Computed values

- insertion channel of the GeH(NH₂) + FH₂Si-Cl reaction: CCSD(T) (Psi4, basis: cc-pV(T+d)Z) energy change of the reaction -51.07 kJ mol⁻¹
- In for Ge in plane 1 (site 2, with 2 Ti, 2 Ge and 2 Si as neighbours) at a contact of amorphous Ti0.50(Si,Ge)0.50 on Si0.5Ge0.5, sample 4: r²SCAN volume increase due to the dopant 5.94 Å3, energy remaining after the dopant is removed 0.00050 eV, absolute value of the volume change that persists after the dopant is removed 0.050 Å3
- adsorbed oxygen on a single-layer Pt skin on Pd(111) (slab strained by +4%): the mean of r2SCAN and BEEF-vdW energy of adsorption of additional oxygen from 1/2 up to 1 monolayer coverage 0.07 eV, layer inversion energy for the two outermost layers under adsorbed oxygen -0.078 eV atom⁻¹
- Σ19(331) CSL boundary in Ir with F solute in interstitial void 1: r2SCAN (CP2K, on a learned potential's structure, mesh ang: 28, transmission mesh ang: 130) RA product 0.885 fΩ m²
- adsorbed oxygen on a single-layer Co skin on Ni(111) (slab strained by +1%): BEEF-vdW (VASP, free layers: 2, k points: 12, layers: 4) adsorption energy of oxygen at a coverage of 1/4 ML -2.48 eV
- (101̄4) GB in Ru (model 2): r2SCAN (CP2K, on a learned potential's structure, mesh ang: 40, transmission mesh ang: 260) RA product 0.512 fΩ m²
- oxygen on Ag(111) at +5% strain: HSE06 (VASP) adsorption energy of oxygen at a coverage of 1/4 ML 0.11 eV, adsorption energy of oxygen on increasing the coverage from 1/4 to 1/2 ML 0.94 eV, work function shift at 1/4 ML coverage 0.98 eV
- S dopant occupying Si site 1 in the amorphous Ti₀.₅₀Si₀.₅₀ contact film on Si (wide sample 4, neighboring atoms: 2 Ti and 4 Si): a tunnelling model on HSE06 with spin–orbit coupling log10 of the specific contact resistance in Ω cm² -9.18
- oxygen adsorbed on Zr(0001) after dosing 181 L O₂ at 300 K: r2SCAN (VASP, runs: 64) differential adsorption energy ΔE_diff of the last O adatoms -5.04 eV, average oxygen chemisorption energy -5.94 eV
- Ru (101̄1) GB + C interstitial (site #2): r2SCAN (our DFT code, on a learned potential's structure, mesh ang: 32) grain boundary segregation energy per defect -0.63 eV
- O/Re(0001) system at an applied strain of +6.5%: HSE06 (VASP, free layers: 2, k points: 12, layers: 4) adsorption energy of oxygen at a coverage of 1/4 ML -4.03 eV, work function shift at 1/4 ML coverage 0.09 eV
- S diffusion in a-SiO₂ via the Si⁴⁺–O–Al path with Al replacing Si⁴⁺ (model B, across 1, ∠Si–O–Si = 114°, ε = -2.1%, q = -1): r2SCAN (VASP, relaxed, arrangements: 3) E_final − E_initial for the jump -0.290 eV